O16Si3V10 in R-3m; r2SCAN+U; density 4.78 g/cm³; energy above competing phases 16 meV/atom
Cs2Cu3TiF12 in R-3m; r2SCAN+U; largest atomic moment 0.80 μB; magnetisation 0.00 T; lead of parallel spins over the best other order -20 meV per magnetic atom
yttrium platinum chromium oxide (YPtCrO5) in P-1; r2SCAN+U; energy of formation -2.2 eV/atom
magnesium orthosilicate in Pmma; r2SCAN; bulk modulus 179 GPa; vs experimental value: Mg2SiO4 (forsterite, Pnma): bulk modulus = 130 GPa
calcium ruthenium oxide (Ca2RuO5) in P2_1/c; r2SCAN; largest atomic moment 0.94 μB; magnetisation 0.00 T; lead of parallel spins over the best other order -7 meV per magnetic atom
S6SbScSn2 in P1; rev-vdW-DF2; energy of formation -0.8 eV/atom
scandium iron carbide (Sc3FeC4) in Immm; r2SCAN; net moment 0.1 μB/atom
BrClGd in Pm; r2SCAN+rVV10; calculated band gap 0.9 eV